Within LDA+SOC, Fr2KYI6 in Fm-3m is found to have a bulk modulus K of 16 GPa.
Mo₂CuNi in Pmm2, orthorhombic (on the lattice of Mo2IrNi) was studied in OFR2, where its D(E) averaged from about 0.2 eV below to about 0.2 eV above E_F equals 0.822 states/eV per atom and its ⟨v_F⟩ equals 3.044 10⁵ m/s.
Within PBEsol, Co₂Fe in C2/c, monoclinic (-1.2% uniaxial strain along [010]) is found to have a D(E) averaged from about 0.2 eV below to about 0.2 eV above E_F of 1.113 states/eV per atom, a degree of spin polarisation around E_F of -46.39 %, a largest local magnetic moment (spin contribution) of 2.503 Bohr magnetons, an energy relative to the unstrained structure of 0.725 meV atom⁻¹ and a uniaxial tensile stress (negative in compression) of -1.898 GPa.
As measured, GeS2 (I-42d) has a = 5.48, c = 9.14 Å (II). As measured, GeS2 (phase not stated) has a density of 2.942 g/cm³. Within r2SCAN, GeS2 in I-42d is found to have a mass per unit volume of 3.140 g/cm³, a mean distance to the closest neighbouring atom of 2.227 Å, a unit cell dimension a of 5.660 Å, a length of lattice vector c of 9.030 Å and an average distance from the Ge site to its 4 nearest neighbors of 2.227 Å.
Within optB88-vdW, ScZrP₂ in R-3m, rhombohedral is found to have a mean atomic volume of 18.7 Å3/atom.
RbSc2F7 in Cmmm was studied in DD-PBE0, where its theoretical lowest direct bandgap equals 11.52 eV.
AgSn₂Sb in R-3m, rhombohedral was studied in PET-OMat-S (machine-learned potential), where its mean atomic volume equals 27.0 Å3/atom.
Within PBEsol, Pb₃S₂Se in Cmcm, orthorhombic (remark: without LO-TO splitting) is found to have a maximum zone-center phonon frequency (no LO-TO splitting) of 210 cm^-1.
Within SG4, YOs₂GeAs in I4mm, tetragonal is found to have a mean atomic volume of 17.4 Å3/atom.
Cs6Au2IBr3 in C2 was studied in PBEsol, where its transverse elastic wave velocity in the polycrystal equals 1.058 km/s and its Debye characteristic temperature from elastic data equals 97.10 K.
InGa₂PSb₂ in P3m1, trigonal (on the lattice of InGa2PAs2) was studied in r2SCAN, where its D(E) averaged from about 0.2 eV below to about 0.2 eV above E_F equals 0.075 states/eV per atom.
MgVO₂ in C2/m, monoclinic was studied in PBEsol+U, where its electron effective mass equals 0.38 m_0.